DFT results

Calculations on Y3Cd4Al2 (space group C2/m) with DFT (PBEsol) yield a mean density of states in a window of roughly ±0.2 eV centred on EF of 0.680 states/eV per atom.

Calculations on Ti4Nb5 (space group P-3m1) with r²SCAN+SOC yield a volume of 17.5 A^3/atom.

Calculations on K2Na2PoS (space group P4/nmm) with PET-MAD-S 1.6+D3(BJ) (machine-learned potential) yield a Voigt–Reuss–Hill shear modulus of 11.22 GPa, an E_Hill of 28.70 GPa, an elastic tensor component C11 of 40.74 GPa, an elastic tensor component C12 of 5.20 GPa, an elastic tensor component C13 of 17.06 GPa and an elastic tensor component C33 of 36.19 GPa.

Calculations on C8H7IO2Ru (space group P-1) with GW (G0W0@r²SCAN) yield a computed energy gap of 4.67 eV.

With PET-OMAD-S (machine-learned potential), we obtain for BaPb2Te3 (space group P-3m1) an elastic tensor component C44 of 34.84 GPa, a Poisson's ratio νH in the Hill approximation of 0.275, a polycrystalline longitudinal sound velocity of 2.972 km s⁻¹, a polycrystalline transverse sound velocity of 1.654 km s⁻¹ and an elastic-constant Debye temperature TD of 165.7 K.

Calculations on Mn2Co3NiAu2N (space group Fmm2) (-2.25% biaxial strain in the (001) plane, other dimensions held) with r2SCAN meta-GGA yield a mean density of states in a window of roughly ±0.2 eV centred on EF of 0.523 states/eV per atom, a spin polarisation in the vicinity of the Fermi level of -29.39 %, a highest spin magnetic moment among all atomic sites of 3.260 μ_B, a strain energy Es of 14.71 meV/atom and an average in-plane stress (tensile positive) of -9.375 GPa.

With DFT-LDA, we obtain for NaMoIn2F6 (space group P4/mmm) (P4/mmm order with 33% unlike pairs) a highest spin magnetic moment among all atomic sites of 2.385 μ_B.

With r2SCAN meta-GGA, we obtain for Rb2KAu3Sb2 (space group R-3m) a volume of 33.1 A^3/atom.

With PET-MAD-S 1.6 (machine-learned potential), we obtain for KBaP (space group F-43m) ((110) plane strained biaxially by +1.2%) a strain energy Es of 1.390 meV/atom and an average in-plane stress (tensile positive) of 0.508 GPa.

With N12-SX, we obtain for Sr3SnGe5P6 (space group Cm) (lattice fixed to that of Ca3SnGe5P6) (remark: doubtful: the gap is so narrow that the bands may be crossed or inverted) a computed smallest direct gap of 0.528 eV.

Calculations on MgPt5Sn (space group P4/mmm) with DFT (PBEsol) yield a mean density of states in a window of roughly ±0.2 eV centred on EF of 0.668 states/eV per atom, a Voigt–Reuss–Hill shear modulus of 74.72 GPa, an E_Hill of 198.1 GPa, an elastic tensor component C11 of 261.3 GPa, an elastic tensor component C12 of 164.2 GPa and an elastic tensor component C13 of 148.5 GPa.

Calculations on La4Sc3InO12 (space group P-1) with r2SCAN meta-GGA yield an effective mass of electrons of 1.97 m₀.